{"formula": "Ti-decorated Σ5 (310)[001] symmetric tilt grain boundary in bcc Mo", "case": "substituting for Mo, 6.37 solute atoms per nm²", "xc": "PBEsol + Landauer transport", "remark": "the same calculation in r2SCAN missed its lab check on pure metals' clean boundaries; the solute hardly binds there; the solute's site lies off the boundary plane; may not be converged", "impurity-induced excess boundary resistance (resistance × area) [fΩ m²]": 0.246, "RA product [fΩ m²]": 0.883, "electron reflection coefficient R (mean) [%]": 52.8, "ballistic Landauer conductance per unit area [×10¹⁵ S/m²]": 0.5973}
{"formula": "O solute at the Σ13(510)[001] symmetric tilt grain boundary of fcc Cu", "case": "interstitial, 1.02 solute atoms per nm²", "xc": "r2SCAN + Landauer transport", "remark": "this method missed its lab check on pure metals' clean boundaries; may not be converged", "impurity-induced excess boundary resistance (resistance × area) [fΩ m²]": 0.118, "RA product [fΩ m²]": 0.230, "electron reflection coefficient R (mean) [%]": 20.6, "ballistic Landauer conductance per unit area [×10¹⁵ S/m²]": 0.8958}
{"formula": "H at the (10-13)[1-210] symmetric tilt grain boundary in hcp Ru", "case": "interstitial, 2.25 solute atoms per nm²", "xc": "r2SCAN + Landauer transport", "remark": "this method missed its lab check on pure metals' clean boundaries; may not be converged", "impurity-induced excess boundary resistance (resistance × area) [fΩ m²]": 0.012, "RA product [fΩ m²]": 0.330, "electron reflection coefficient R (mean) [%]": 36.7, "ballistic Landauer conductance per unit area [×10¹⁵ S/m²]": 1.112}
{"formula": "interstitial C at the asymmetric 52.2° grain boundary (3 -4 0)/(2 -11 10) (Σ75) in fcc Rh", "case": "site ranked 45 of 141 from the most stable by a learned potential, 0.92 solute atoms per nm²", "xc": "r2SCAN + Landauer transport", "remark": "this method missed its lab check on pure metals' clean boundaries", "impurity-induced excess boundary resistance (resistance × area) [fΩ m²]": 0.018, "RA product [fΩ m²]": 0.432, "mean electron reflection probability for incidence from the (3 -4 0) grain [%]": 50.4, "mean electron reflection probability for incidence from the (2 -11 10) grain [%]": 49.9, "ballistic Landauer conductance per unit area [×10¹⁵ S/m²]": 1.161}